GGA-PBEsol predicts that Ga substituting for Sn in SnGe3 in Fmm2 (1 in 8) has a density of states within about 0.4 eV of the Fermi energy of 0.130 states/eV per atom. r²SCAN gives a N substitutional on O (2-fold site) in CrZrO3 in Pnma, orthorhombic (8.33% N doping) (remark: not the ground state) a lattice parameter along the a axis of 5.340 Å, a length of lattice vector b of 8.677 Å, a lattice constant c of 4.975 Å, an average distance from the dopant site to its 2 nearest neighbors of 2.039 Å and a relative change in volume per atom of -3.485 %.